Computed values

Crystal; Space group; System; Functional; Result
Ba6Mg5Ag; Cmmm; (100)-oriented surface, 9.0 Å film; DFT-PBEsol; electronic DOS in a window of about ±0.2 eV centered on the Fermi energy 1.143 states/eV per atom
TaMoS2Te2; Pm; two-dimensional crystal, 1 layer; DFT-HSE06; electronic DOS in a window of about ±0.2 eV centered on the Fermi energy 0.306 states/eV per atom
Y4Au3Zn; P4/mmm; (110) surface, 10.1 Å film; DFT-PBEsol; electronic DOS in a window of about ±0.2 eV centered on the Fermi energy 0.805 states/eV per atom
TiPt2; Immm; -; DFT-HSE06; "electronic DOS in a window of about ±0.2 eV centered on the Fermi energy 0.385 states/eV per atom; average Fermi velocity 5.917 10⁵ m/s"